DFT results

Q: What does r2SCAN give for SrZrP<sub>2</sub>O<sub>8</sub> (space group P-1, #2)?
A: The abs(C<sub>Q</sub>) for Zr is 25.5 MHz and the highest nuclear quadrupole resonance frequency of zirconium is 7.43 MHz.

Q: What does r2SCAN give for ordered In<sub>0.5</sub>Ga<sub>0.5</sub>F<sub>2</sub> (space group Cmcm, #63)?
A: The abs(C<sub>Q</sub>) for Ga is 26.2 MHz and the highest nuclear quadrupole resonance frequency of gallium is 13.1 MHz.

Task: estimate the r2SCAN+rVV10 result for HfU<sub>2</sub>Rb<sub>2</sub>Se<sub>6</sub> (space group C2/m, #12).
Answer: abs(C<sub>Q</sub>) for Hf 205 MHz and highest nuclear quadrupole resonance frequency of hafnium 40.5 MHz

Task: estimate the r2SCAN+rVV10 result for C12H16INO2S (space group P21).
Answer: abs(C<sub>Q</sub>) for S 5.87 MHz, highest nuclear quadrupole resonance frequency of sulfur 2.93 MHz, electric field gradient (EFG) V<sub>zz</sub> at iodine nuclei 102 ×10²¹ V/m², η<sub>Q</sub>(I) 0.06, abs(C<sub>Q</sub>) for I 1698 MHz and highest nuclear quadrupole resonance frequency of iodine 509 MHz

Task: estimate the r2SCAN result for Ga<sub>2</sub>AuCu (space group Imm2, #44).
Answer: abs(C<sub>Q</sub>) for Ga 27.3 MHz and highest nuclear quadrupole resonance frequency of gallium 14.5 MHz

Q: What does r2SCAN+U give for MnSbO<sub>4</sub> (space group Pbcn, #60)?
A: The abs(C<sub>Q</sub>) for Sb is 125 MHz and the highest nuclear quadrupole resonance frequency of antimony is 37.3 MHz.

Q: What does r2SCAN give for Na4Ga3Ge3O12Cl (space group P-43n)?
A: The abs(C<sub>Q</sub>) for Ga is 1.94 MHz, the highest nuclear quadrupole resonance frequency of gallium is 0.968 MHz, the electric field gradient (EFG) V<sub>zz</sub> at germanium nuclei is 0.37 ×10²¹ V/m², the η<sub>Q</sub>(Ge) is 0.00, the abs(C<sub>Q</sub>) for Ge is 1.74 MHz and the highest nuclear quadrupole resonance frequency of germanium is 0.290 MHz.

Task: estimate the r2SCAN result for AlMn<sub>6</sub>ScGe<sub>5</sub> (space group P-6m2, #187).
Answer: abs(C<sub>Q</sub>) for Mn 43.9 MHz, highest nuclear quadrupole resonance frequency of manganese 12.6 MHz, electric field gradient (EFG) V<sub>zz</sub> at aluminum nuclei -5.25 ×10²¹ V/m², η<sub>Q</sub>(Al) 0.00, abs(C<sub>Q</sub>) for Al 18.6 MHz and highest nuclear quadrupole resonance frequency of aluminum 5.58 MHz

Q: What does r2SCAN+U give for CuIrAsO6 (space group C2/c)?
A: The abs(C<sub>Q</sub>) for As is 23.4 MHz and the highest nuclear quadrupole resonance frequency of arsenic is 11.8 MHz.

Q: What does r2SCAN give for LuB<sub>2</sub>C<sub>2</sub> (space group P4/mbm, #127)?
A: The abs(C<sub>Q</sub>) for B is 1.34 MHz, the highest nuclear quadrupole resonance frequency of boron is 0.679 MHz, the electric field gradient (EFG) V<sub>zz</sub> at carbon nuclei is 1.77 ×10²¹ V/m² and the η<sub>Q</sub>(C) is 0.26.

Q: What does r2SCAN+U give for Na2CaNpBr8 (space group P2/m)?
A: The abs(C<sub>Q</sub>) for Ca is 3.79 MHz and the highest nuclear quadrupole resonance frequency of calcium is 0.802 MHz.

Q: What does r2SCAN give for Sr2As2O7 (space group C2/m)?
A: The abs(C<sub>Q</sub>) for As is 122 MHz and the highest nuclear quadrupole resonance frequency of arsenic is 60.9 MHz.